DFT results

rhombohedral Y2C3N6 (R-3c, no. 167), biaxially strained by +2.4% in the (0001) plane
functional: PET-OMat-S (machine-learned potential)
mean atomic volume: 17.1 Å^3/atom

tetragonal Ba2OsP2 (I4/mmm, no. 139), at 1 GPa
functional: r2SCAN meta-GGA
theoretical energy gap: 0.00 eV

FeGaAl (I4mm), at 2 GPa
functional: PBE0
theoretical energy gap: 1.79 eV

orthorhombic Zr2PdSi2 (Immm, no. 71)
functional: r2SCAN+rVV10
average DOS within approximately ±0.2 eV of the Fermi level: 0.567 states/eV per atom

hexagonal MgZrS2 (P63/mmc, no. 194)
functional: WC
electron band mass: 0.55 m₀

triclinic Ge4Zn2O4Br3Cl (P1, no. 1), at 8 GPa
functional: HSE06 hybrid DFT
theoretical E_g (direct): 2.966 eV

monoclinic Mg2SnO4 (C2/m, no. 12)
functional: HSE06 hybrid DFT
electron band mass: 0.32 m₀

monoclinic Fe2Pd2Ni5 (C2/m, no. 12), biaxially strained by +1.5% in the (010) plane
functional: DFT (PBEsol)
distance from iron to the furthest atom in its first coordination sphere: 2.693 Å
strain component in the direction normal to (010): -1.979 %

rhombohedral InAl3BAs5 (R3m, no. 160)
functional: DFT-LDA
mean atomic volume: 21.6 Å^3/atom

Ag3Cd2AsO6 (C2/m), +2.4% shear strain between [010] and [100]
functional: HSE06 hybrid DFT
theoretical energy gap: 1.37 eV

tetragonal AgCuZnGeTe4 (I-4, no. 82), +2% equibiaxial strain in (001), other strain components zero
functional: SOGGA
average DOS within approximately ±0.2 eV of the Fermi level: 0.125 states/eV per atom
E_strained − E_unstrained: 7.448 meV/atom
mean in-plane normal stress in the tension-positive convention: 2.105 GPa

cubic PuAl3 (Pm-3m, no. 221)
functional: mBEEF
average DOS within approximately ±0.4 eV of the Fermi level: 0.965 states/eV per atom
maximum spin magnetic moment on a single atom: 5.408 Bohr magnetons